Computed values

Calculations on Ni3Ag5 in Cmmm (no spin) with WC (remark: doubtful: it includes the strain energy of another functional's geometry) yield an energy with respect to the ferromagnetically initialized state of 1.73 meV per Ni atom. Calculations on PtNi3 in I4/mmm, #139 (spin-unpolarized) with DFT-LDA (remark: doubtful: it includes the strain energy of another functional's geometry) yield an energy with respect to the ferromagnetically initialized state of 21.05 meV per Ni atom. Calculations on Pt2Ni in Immm (no spin) with WC (remark: doubtful: it includes the strain energy of another functional's geometry) yield an energy with respect to the ferromagnetically initialized state of 32.26 meV per Ni atom. With r2SCAN meta-GGA, we obtain for Ni3PtAg5 in Imm2 (no spin) (remark: doubtful: it includes the strain energy of another functional's geometry) an energy with respect to the ferromagnetically initialized state of 61.18 meV per Ni atom. With mBEEF, we obtain for NiAsO2 in P1, #1 (spin-unpolarized) (remark: doubtful: it includes the strain energy of another functional's geometry) an energy with respect to the ferromagnetically initialized state of 395.4 meV per Ni atom. Calculations on Pt7Ni in Fm-3m (spins alternating (001) planes) with BEEF-vdW (remark: doubtful: it includes the strain energy of another functional's geometry) yield an energy with respect to the ferromagnetically initialized state of 28.04 meV per Ni atom. Calculations on K2NiPbO4 in P2/m, #10 (antiferromagnetic order between adjacent (001) planes) with HISS (remark: doubtful: it includes the strain energy of another functional's geometry) yield an energy with respect to the ferromagnetically initialized state of 0.27 meV per Ni atom. With r2SCAN meta-GGA, we obtain for Pt5Ni3 in Cmmm (spins alternating (100) planes) (remark: doubtful: it includes the strain energy of another functional's geometry) an energy with respect to the ferromagnetically initialized state of 90.29 meV per Ni atom. Calculations on Pt3Ni3Cd2 in Pmmm (no spin) with HSE06 hybrid DFT (remark: doubtful: it includes the strain energy of another functional's geometry) yield an energy with respect to the ferromagnetically initialized state of 534.0 meV per Ni atom. Calculations on Ag2NiGeSe4 in I-4, #82 (antiferromagnetic order between adjacent (001) planes) with DFT-LDA (remark: doubtful: it includes the strain energy of another functional's geometry) yield an energy with respect to the ferromagnetically initialized state of -1.82 meV per Ni atom. Calculations on PtNi in R-3m, #166 (antiferromagnetic order between adjacent (0001) planes) with r2SCAN meta-GGA (remark: doubtful: it includes the strain energy of another functional's geometry) yield an energy with respect to the ferromagnetically initialized state of 120.1 meV per Ni atom. With r2SCAN-L, we obtain for Pd2Ni in Pnma, #62 (spin-unpolarized) (remark: doubtful: it includes the strain energy of another functional's geometry) an energy with respect to the ferromagnetically initialized state of 152.9 meV per Ni atom. Calculations on PdNi3 in Imm2, #44 (spin-unpolarized) with DFT-LDA (remark: doubtful: it includes the strain energy of another functional's geometry) yield an energy with respect to the ferromagnetically initialized state of 44.49 meV per Ni atom. With LDA+U, we obtain for Sn2NiF6 in P-3 (no spin) (remark: doubtful: it includes the strain energy of another functional's geometry) an energy with respect to the ferromagnetically initialized state of 2666 meV per Ni atom. With DFT-LDA, we obtain for NiSbO2 in C2221 (no spin) (remark: doubtful: it includes the strain energy of another functional's geometry) an energy with respect to the ferromagnetically initialized state of 9.83 meV per Ni atom. Calculations on Pt2NiZn in I4/mmm, #139 (antiferromagnetic order between adjacent (110) planes) with OFR2 (remark: doubtful: it includes the strain energy of another functional's geometry) yield an energy with respect to the ferromagnetically initialized state of -2.62 meV per Ni atom. With GAM, we obtain for La2NiGaO6 in C2/m, #12 (antiferromagnetic order between adjacent (010) planes) (remark: doubtful: it includes the strain energy of another functional's geometry) an energy with respect to the ferromagnetically initialized state of -3.96 meV per Ni atom. With BEEF-vdW, we obtain for Pt4NiAg in P4/mmm (spins alternating (110) planes) (remark: doubtful: it includes the strain energy of another functional's geometry) an energy with respect to the ferromagnetically initialized state of 70.82 meV per Ni atom. Calculations on PdNi5 in C2/m, #12 (spin-unpolarized) with SOGGA (remark: doubtful: it includes the strain energy of another functional's geometry) yield an energy with respect to the ferromagnetically initialized state of 59.42 meV per Ni atom. Calculations on K4NiO4 in C2/m, #12 (spin-unpolarized) with optB88-vdW (remark: doubtful: it includes the strain energy of another functional's geometry) yield an energy with respect to the ferromagnetically initialized state of 322.6 meV per Ni atom. With DFT-LDA, we obtain for MgNi2O4 in I4_1/a, #88 (antiferromagnetic order between adjacent (110) planes) (remark: doubtful: it includes the strain energy of another functional's geometry) an energy with respect to the ferromagnetically initialized state of 23.21 meV per Ni atom. With WC, we obtain for NiBi2O6 in P4_2/mnm, #136 (spin-unpolarized) (remark: doubtful: it includes the strain energy of another functional's geometry) an energy with respect to the ferromagnetically initialized state of -409.5 meV per Ni atom. With AM05, we obtain for Rb2LiNiF6 in Fm-3m (spins alternating (001) planes) (remark: doubtful: it includes the strain energy of another functional's geometry) an energy with respect to the ferromagnetically initialized state of 9.95 meV per Ni atom. With RPA@r2SCAN, we obtain for Ca2NiO4 in I4/mmm, #139 (spin-unpolarized) an energy with respect to the ferromagnetically initialized state of 10.13 meV per Ni atom. With BLYP, we obtain for Pd3NiAu2 in P4/mmm (spins alternating (110) planes) (remark: doubtful: it includes the strain energy of another functional's geometry) an energy with respect to the ferromagnetically initialized state of 54.22 meV per Ni atom. With HSE06 hybrid DFT, we obtain for Pt5Ni in P4/mmm, #123 (spin-unpolarized) (remark: doubtful: it includes the strain energy of another functional's geometry) an energy with respect to the ferromagnetically initialized state of 882.0 meV per Ni atom. With optB88-vdW, we obtain for NiAg in Pmma, #51 (antiferromagnetic order between adjacent (010) planes) (remark: doubtful: it includes the strain energy of another functional's geometry) an energy with respect to the ferromagnetically initialized state of 3.13 meV per Ni atom. Calculations on Ni5In in Cmmm, #65 (spin-unpolarized) with r2SCAN-L (remark: doubtful: it includes the strain energy of another functional's geometry) yield an energy with respect to the ferromagnetically initialized state of 14.21 meV per Ni atom. With OFR2, we obtain for NiNbGe2 in P4/nmm, #129 (spin-unpolarized) (remark: doubtful: it includes the strain energy of another functional's geometry) an energy with respect to the ferromagnetically initialized state of 15.21 meV per Ni atom. Calculations on LiNi5 in R32, #155 (spin-unpolarized) with TM (remark: doubtful: it includes the strain energy of another functional's geometry) yield an energy with respect to the ferromagnetically initialized state of 48.64 meV per Ni atom. Calculations on hexagonal CsNiF3 in P63/mmc (spins alternating (0001) planes) with PBEsol+U (remark: doubtful: it includes the strain energy of another functional's geometry) yield an energy with respect to the ferromagnetically initialized state of 6.01 meV per Ni atom.